Q: What does rev-vdW-DF2 give for cyclo-C(CHCH₂)CHCHCHCHCH adsorbed on Mo(321)?
A: The shortest bond from adsorbate C to surface Mo is 2.21 Å and the longest C-C bond length within the adsorbate is 1.48 Å.